Calculations on Ti-site-substituted SrTiO₃ in the perovskite structure (2 Zr per 8 f.u.) (one quasi-random cell, stress-free, space group Cc) with DD-PBE0 on r2SCAN+rVV10 geometries (remark: not checked against measurements) yield a computed energy band gap of 3.89 eV.